We ran r²SCAN+rVV10 shifted to the HSE06 gap on Li<sub>2</sub>PbCdBr<sub>6</sub> (#146) and found that its direct absorption edge (α = 1 μm⁻¹) is 4.12 eV, its theoretical absorption onset relative to the band gap is 0.17 eV, its direct absorption edge (α = 10 μm⁻¹) is 4.14 eV, its direct optical absorption coefficient α at λ = 589 nm is 0.00 per μm and its photovoltaic efficiency limit of a 0.5 μm film from direct optical transitions is 0.0 %.

When Ti6Au2ON (Fm-3m) is calculated with r2SCAN, the N 2p orbital occupancy per atom is 4.1 and the band center ε_2p − E<sub>F</sub> of occupied N states is -5.64 eV.

When Sr<sub>2</sub>Zn<sub>4</sub>InGe<sub>3</sub> (#115) is calculated with r2SCAN, the V<sub>zz</sub>(Sr) is 2.59 ×10²¹ V/m², the (V<sub>xx</sub> − V<sub>yy</sub>)/V<sub>zz</sub> at the Sr site is 0.52, the magnitude of the Sr quadrupole coupling constant is 19.1 MHz, the frequency of the uppermost Sr NQR line is 3.12 MHz, the V<sub>zz</sub>(In) is -16.7 ×10²¹ V/m² and the (V<sub>xx</sub> − V<sub>yy</sub>)/V<sub>zz</sub> at the In site is 0.00.

We ran r2SCAN on KIr(HF<sub>2</sub>)F<sub>4</sub> (#1) and found that its E<sub>form</sub> is -2.02 eV per atom.

When Ca2MgAu9Zn2 (C222) is calculated with r2SCAN, the reflectivity for light of wavelength 450 nm is 63 %, the reflectivity for light of wavelength 550 nm is 71 %, the reflectivity for light of wavelength 633 nm is 70 % and the reflectivity for light of wavelength 650 nm is 69 %.

When Hf<sub>2</sub>TeS<sub>6</sub> (#12) is calculated with r²SCAN+rVV10, the elastic stiffness constant C<sub>46</sub> is 23.7 GPa.

When MgTi<sub>2</sub>Ir<sub>3</sub> (#123) is calculated with r2SCAN, the unscreened intraband plasma energy is 4.79 eV, the smallest principal value of unscreened ħω_p is 3.66 eV, the lowest-energy plasmon is 14.16 eV, the opaque-surface solar absorptance α<sub>sol</sub> is 43 %, the daylight transmission at 10 nm thickness is 18 % and the energy width ΔE of the hyperbolic window is 0.00 eV.

We ran HSE06 on NiH<sub>2</sub>I<sub>2</sub> (#12) and found that its theoretical electronic band gap is 2.46 eV.

We ran r2SCAN on NiPd<sub>2</sub>Zn<sub>3</sub> (#123) (remark: metallic, and in good metals electrons carry most of the heat) and found that its κ<sub>el</sub> at 300 K from the Wiedemann–Franz relation is 120 W/(m·K), its bulk modulus divided by modulus of rigidity is 2.98, its longitudinal wave velocity is 4.91 km s⁻¹, its transverse elastic wave velocity v<sub>t</sub> is 2.36 km s⁻¹, its mean sound speed is 2.66 km s⁻¹, its Debye temperature is 335 K and its minimal lattice thermal conductivity (k<sub>min</sub>) is 0.96 W/(m·K).

We ran r2SCAN on Ag<sub>2</sub>InF<sub>5</sub> (#62) and found that its effective mass of electrons is 0.42 m0.

When spinel-type HgAl<sub>2</sub>Se<sub>4</sub> is calculated with r2SCAN, the electron density-of-states effective mass is 0.072 m0, the effective density of states in the conduction band at 300 K is 4.8e+17 per cm³, the energy distance from the lowest conduction band to the next is 0.37 eV, the valence-band hole effective mass is 0.57 m0, the density-of-states mass m<sub>d</sub>* for holes is 4.8 m0 and the hole effective density of states (Nv) at 300 K is 2.6e+20 per cm³.

When ScMgGa (#194) is calculated with r2SCAN, the G-modulus is 50.9 GPa, the elastic modulus is 123 GPa, the Poisson ratio (ν) is 0.21, the ρ<sub>calc</sub> is 3.93 g/cm3, the bulk modulus is 69.2 GPa and the universal anisotropy factor A<sub>U</sub> is 0.13.

When K<sub>2</sub>Mg<sub>2</sub>Se<sub>2</sub>S (#12) is calculated with r²SCAN+rVV10, the E<sub>form</sub> is -1.51 eV per atom.

We ran HSE06 on RbMnMo<sub>2</sub>O<sub>8</sub> (#12) and found that its theoretical electronic band gap is 3.36 eV.

We ran r2SCAN on monoclinic CsHSO4 (P21/m) and found that its m<sub>e</sub>* at 12° from c is 0.48 m0, its electron effective mass along the b axis is 0.50 m0 and its electron effective mass at 12° from the normal to the bc plane is 0.51 m0.

We ran r²SCAN+U on NaBiCoF<sub>6</sub> (#163) and found that its E<sub>form</sub> is -2.60 eV per atom.

We ran r2SCAN on Ru<sub>5</sub>AlGe<sub>4</sub> (#123) and found that its CIELAB lightness L* is 72, its redness (a*) is 0.00, its b* value is -6 and its C* (CIELAB color) is 6.

We ran r2SCAN on Sc<sub>3</sub>CoIr<sub>2</sub> (#65) and found that its magnetic moment per atom is 0.05 μ_B/atom.

We ran r2SCAN on Tb<sub>2</sub>Te<sub>4</sub>O<sub>11</sub> (#15) and found that its m<sub>e</sub>* at 12° from c is 1.4 m0, its electron effective mass along the b axis is 2.6 m0 and its electron effective mass at 12° from the normal to the bc plane is 3.9 m0.

We ran r²SCAN+rVV10 on silver(I) iodide (AgI) (#186) and found that its Ag–I nearest-neighbor distance is 2.86 Å.

We ran r2SCAN on Sm(BH4)3 (Fm-3c) and found that its electron density-of-states effective mass is 3.6 m0, its effective density of states in the conduction band at 300 K is 1.7e+20 per cm³, its energy distance from the lowest conduction band to the next is 0.00 eV, its valence-band hole effective mass is 1.2 m0, its density-of-states mass m<sub>d</sub>* for holes is 2.8 m0 and its hole effective density of states (Nv) at 300 K is 1.2e+20 per cm³.

When Sc2HfB6 (P6/mmm) is calculated with r2SCAN, the elastic stiffness constant C<sub>11</sub> is 551 GPa, the elastic stiffness constant C<sub>12</sub> is 50.0 GPa, the elastic stiffness constant C<sub>13</sub> is 82.0 GPa, the elastic stiffness constant C<sub>33</sub> is 421 GPa and the elastic stiffness constant C<sub>44</sub> is 219 GPa.

We ran r²SCAN+rVV10 on C<sub>15</sub>H<sub>11</sub>NOS<sub>2</sub> (#2) and found that its elastic stiffness constant C<sub>11</sub> is 17.0 GPa, its elastic stiffness constant C<sub>12</sub> is 6.0 GPa, its elastic stiffness constant C<sub>13</sub> is 7.7 GPa, its elastic stiffness constant C<sub>22</sub> is 26.5 GPa, its elastic stiffness constant C<sub>23</sub> is 9.7 GPa and its elastic stiffness constant C<sub>33</sub> is 13.2 GPa.

When Sc<sub>5</sub>Ni<sub>4</sub>Cu (#123) is calculated with r2SCAN, the reflectivity for light of wavelength 450 nm is 35 %, the reflectivity for light of wavelength 550 nm is 31 %, the reflectivity for light of wavelength 633 nm is 39 % and the reflectivity for light of wavelength 650 nm is 42 %.

We ran r²SCAN+rVV10 on BaSr<sub>2</sub>Al<sub>2</sub>As<sub>4</sub> (#12) and found that its mean Bader charge on barium atoms is 1.33 e, its mean Bader charge on strontium atoms is 1.44 e, its mean Bader charge on aluminum atoms is 1.95 e and its mean Bader charge on arsenic atoms is -2.03 e.

We ran r2SCAN on Cu<sub>2</sub>HfGa (#194) and found that its g(E<sub>F</sub>) is 0.37 per eV per atom.

We ran r2SCAN on SrNi<sub>5</sub>Si<sub>3</sub> (#63) and found that its mean Bader charge on strontium atoms is 1.38 e, its mean Bader charge on nickel atoms is -0.40 e and its mean Bader charge on silicon atoms is 0.21 e.

When CsHg(CO<sub>3</sub>)<sub>2</sub> (#15) is calculated with r2SCAN, the V<sub>zz</sub>(Cs) is 3.03 ×10²¹ V/m², the (V<sub>xx</sub> − V<sub>yy</sub>)/V<sub>zz</sub> at the Cs site is 0.29, the magnitude of the Cs quadrupole coupling constant is 0.252 MHz, the frequency of the uppermost Cs NQR line is 0.053 MHz, the V<sub>zz</sub>(C) is 3.83 ×10²¹ V/m² and the (V<sub>xx</sub> − V<sub>yy</sub>)/V<sub>zz</sub> at the C site is 0.49.

We ran r²SCAN + spin-orbit coupling on C8H7BaNO5 (P-1) and found that its magnitude of the valence-band spin splitting is 0.00 meV, its valence-band linear Rashba/Dresselhaus spin-splitting coefficient is 0.00 eV Å, its magnitude of the conduction-band spin splitting is 0.00 meV and its conduction-band spin-splitting coefficient α is 0.00 eV Å.

We ran r²SCAN+rVV10 shifted to the HSE06 gap on C<sub>14</sub>H<sub>12</sub>N<sub>6</sub>S<sub>2</sub> (#2) and found that its n(589 nm) at 42° from the a axis is 1.75, its n(589 nm, E nearly ⊥ ac) is 2.02 and its RI at 589 nm (48° from the c axis) is 2.37.

When Ag5Al (P-62m) is calculated with r2SCAN, the absorptive part of the interband relative permittivity at 0.5 eV is 23, the absorptive part of the interband relative permittivity at 0.75 eV is 32, the absorptive part of the interband relative permittivity at 1 eV is 39, the absorptive part of the interband relative permittivity at 1.25 eV is 44, the absorptive part of the interband relative permittivity at 1.5 eV is 28 and the absorptive part of the interband relative permittivity at 2 eV is 6.6.

When CsRbEu2Bi2 (P4mm) is calculated with r²SCAN+rVV10 shifted to the HSE06 gap, the theoretical absorption onset relative to the band gap is 0.20 eV, the direct absorption edge (α = 10 μm⁻¹) is 1.68 eV, the direct optical absorption coefficient α at λ = 589 nm is 6.1 per μm and the photovoltaic efficiency limit of a 0.5 μm film from direct optical transitions is 27.2 %.